Computed values

Pd-Rh compound PdRh3 (P-6m2, hexagonal) / PBEsol / N(E) within ~0.2 eV of E_F: 1.758 states/eV per atom / average Fermi velocity: 3.135 10⁵ m/s / directionally averaged bare plasma frequency: 6.800 eV / ab-plane unscreened plasma frequency: 6.709 eV / Drude plasma energy ħω_p along the c axis: 6.978 eV / product of resistivity and electron mean free path, averaged over directions: 4.580 10⁻¹⁶ Ω m²
BaSrZn2SiGa (P3m1), on the lattice of BaSrZn2SiSn / HSE06 / N(E) within ~0.2 eV of E_F: 0.593 states/eV per atom
La-Au-Zn compound LaAu2Zn2 (I4/mmm, tetragonal), +1% [001] uniaxial strain / r2SCAN-L / N(E) within ~0.2 eV of E_F: 0.587 states/eV per atom
TiPt2Se6 (P-3m1), at 2 GPa / optB86b-vdW / N(E) within ~0.2 eV of E_F: 0.280 states/eV per atom
Pt-Pb compound PtPb2 (Fm-3m, cubic) / LDA+SOC / N(E) within ~0.2 eV of E_F: 0.470 states/eV per atom / average Fermi velocity: 7.536 10⁵ m/s / Voigt–Reuss–Hill shear modulus: 19.25 GPa / E_VRH: 54.00 GPa / elastic constant C11: 134.7 GPa / elastic constant C12: 71.16 GPa
Zn3PdAg (C2/c) / r2SCAN+rVV10 / N(E) within ~0.2 eV of E_F: 0.268 states/eV per atom
GeNiSrZn2 (Cmcm, orthorhombic) / LDA (remark: doubtful) / N(E) within ~0.2 eV of E_F: 0.446 states/eV per atom
B5N3As2 (Imm2), on the lattice of B5N3P2 / mBEEF / N(E) within ~0.2 eV of E_F: 0.031 states/eV per atom